Calculated properties

4H-SiC, Ge_C, 4H polytype, hexagonal (h) C site, charge +1, 1 unpaired electron, no free-carrier scattering, 1e20 defects/cm³, averaged over directions
functional: HSE06 (partly with r2SCAN force constants) + T-matrix and Boltzmann transport
remark: the same calculation in r2SCAN missed its lab check on dopants that give free carriers; the defect's scattering is probably a little low; leaves out scattering by the defect's spin or reorientation; rough, as its electronic state depends on the k-points; the force constants are rough
lattice thermal conductivity (LTC) at T = 200 K: 219 W m⁻¹ K⁻¹
lattice thermal conductivity (LTC) at T = 400 K: 112 W m⁻¹ K⁻¹
lattice thermal conductivity (LTC) at T = 600 K: 80.1 W m⁻¹ K⁻¹

zinc-blende InP [F-43m], Au_In, neutral, 2 unpaired electrons, 1e20 defects/cm³
functional: r2SCAN + T-matrix and Boltzmann transport
remark: this method missed its lab check; leaves out scattering by the defect's spin or reorientation; sensitive to a small gap between the defect's levels
lattice thermal conductivity (LTC) at T = 200 K: 15.9 W m⁻¹ K⁻¹
lattice thermal conductivity (LTC) at T = 400 K: 10.8 W m⁻¹ K⁻¹
lattice thermal conductivity (LTC) at T = 600 K: 8.20 W m⁻¹ K⁻¹

ZB InAs, Ca_In, charge -1, no free-carrier scattering, 1e20 defects/cm³
functional: r2SCAN + T-matrix and Boltzmann transport
remark: this method missed its lab check on dopants that give free carriers; the defect's scattering is probably a little low; the host's gap nearly or wholly closes in this functional
lattice thermal conductivity (LTC) at T = 200 K: 15.7 W m⁻¹ K⁻¹
lattice thermal conductivity (LTC) at T = 400 K: 8.98 W m⁻¹ K⁻¹
lattice thermal conductivity (LTC) at T = 600 K: 6.28 W m⁻¹ K⁻¹

rock-salt MgO, In_Mg, charge +1, no free-carrier scattering, 1e20 defects/cm³
functional: r2SCAN + T-matrix and Boltzmann transport
remark: this method missed its lab check on dopants that give free carriers; the defect's scattering is probably a little low
lattice thermal conductivity (LTC) at T = 200 K: 57.6 W m⁻¹ K⁻¹
lattice thermal conductivity (LTC) at T = 400 K: 31.0 W m⁻¹ K⁻¹
lattice thermal conductivity (LTC) at T = 600 K: 20.6 W m⁻¹ K⁻¹

wurtzite AlN [P63mc], Mo on Al's site, charge +1, 2 unpaired electrons, no free-carrier scattering, 1e20 defects/cm³, averaged over directions
functional: PBEsol (partly with r2SCAN force constants) + T-matrix and Boltzmann transport
remark: the same calculation in r2SCAN missed its lab check on dopants that give free carriers; the defect's scattering is probably a little low; leaves out scattering by the defect's spin or reorientation
lattice thermal conductivity (LTC) at T = 200 K: 164 W m⁻¹ K⁻¹
lattice thermal conductivity (LTC) at T = 400 K: 97.1 W m⁻¹ K⁻¹
lattice thermal conductivity (LTC) at T = 600 K: 70.4 W m⁻¹ K⁻¹

bixbyite In2O3 [Ia-3], Ca on In's site, C2-symmetric In site, charge -1, no free-carrier scattering, 1e20 defects/cm³
functional: HSE06 (partly with r2SCAN force constants) + T-matrix and Boltzmann transport
remark: the same calculation in r2SCAN missed its lab check on dopants that give free carriers; the defect's scattering is probably a little low
lattice thermal conductivity (LTC) at T = 200 K: 20.6 W m⁻¹ K⁻¹
lattice thermal conductivity (LTC) at T = 400 K: 8.98 W m⁻¹ K⁻¹
lattice thermal conductivity (LTC) at T = 600 K: 6.06 W m⁻¹ K⁻¹

zinc-blende GaAs [F-43m], Ta on Ga's site, neutral, 2 unpaired electrons, 1e20 defects/cm³
functional: HSE06 (partly with r2SCAN force constants) + T-matrix and Boltzmann transport
remark: the same calculation in r2SCAN missed its lab check; leaves out scattering by the defect's spin or reorientation; from a small supercell, whose images affect the defect strongly
lattice thermal conductivity (LTC) at T = 200 K: 37.2 W m⁻¹ K⁻¹
lattice thermal conductivity (LTC) at T = 400 K: 21.1 W m⁻¹ K⁻¹
lattice thermal conductivity (LTC) at T = 600 K: 14.8 W m⁻¹ K⁻¹

alpha-Al2O3 [R-3c], Mg_Al, charge -1, no free-carrier scattering, 1e20 defects/cm³, averaged over directions
functional: HSE06 (partly with r2SCAN force constants) + T-matrix and Boltzmann transport
remark: the same calculation in r2SCAN missed its lab check on dopants that give free carriers; the defect's scattering is probably a little low
lattice thermal conductivity (LTC) at T = 200 K: 68.4 W m⁻¹ K⁻¹
lattice thermal conductivity (LTC) at T = 400 K: 24.9 W m⁻¹ K⁻¹
lattice thermal conductivity (LTC) at T = 600 K: 15.9 W m⁻¹ K⁻¹

C [Fd-3m], Mn on C's site, charge +1, 2 unpaired electrons, no free-carrier scattering, 1e20 defects/cm³
functional: HSE06 (partly with r2SCAN force constants) + T-matrix and Boltzmann transport
remark: the same calculation in r2SCAN missed its lab check on dopants that give free carriers; leaves out scattering by the defect's spin or reorientation; from a small supercell, whose images affect the defect strongly
lattice thermal conductivity (LTC) at T = 200 K: 1030 W m⁻¹ K⁻¹
lattice thermal conductivity (LTC) at T = 400 K: 548 W m⁻¹ K⁻¹
lattice thermal conductivity (LTC) at T = 600 K: 472 W m⁻¹ K⁻¹

cubic BAs [F-43m], Al_B, neutral, 1e20 defects/cm³
functional: PBEsol (partly with r2SCAN force constants) + T-matrix and Boltzmann transport
remark: the same calculation in r2SCAN missed its lab check
lattice thermal conductivity (LTC) at T = 200 K: 255 W m⁻¹ K⁻¹
lattice thermal conductivity (LTC) at T = 400 K: 154 W m⁻¹ K⁻¹
lattice thermal conductivity (LTC) at T = 600 K: 117 W m⁻¹ K⁻¹

wurtzite BeO, As_O, charge -1, no free-carrier scattering, 1e20 defects/cm³, averaged over directions
functional: HSE06 (partly with r2SCAN force constants) + T-matrix and Boltzmann transport
remark: the same calculation in r2SCAN missed its lab check on dopants that give free carriers; the defect's scattering is probably a little low; the change in the bonds probably reaches beyond the atoms calculated
lattice thermal conductivity (LTC) at T = 200 K: 180 W m⁻¹ K⁻¹
lattice thermal conductivity (LTC) at T = 400 K: 119 W m⁻¹ K⁻¹
lattice thermal conductivity (LTC) at T = 600 K: 90.2 W m⁻¹ K⁻¹

ZnInGaO4 [R3m], substitutional vanadium on the Zn site, ordered model, charge +3, no free-carrier scattering, 1e20 defects/cm³, averaged over directions
functional: r2SCAN + T-matrix and Boltzmann transport
remark: this method missed its lab check on dopants that give free carriers; the defect's scattering is probably a little low; the real, disordered material conducts heat much less well
lattice thermal conductivity (LTC) at T = 200 K: 26.0 W m⁻¹ K⁻¹
lattice thermal conductivity (LTC) at T = 400 K: 12.8 W m⁻¹ K⁻¹
lattice thermal conductivity (LTC) at T = 600 K: 8.76 W m⁻¹ K⁻¹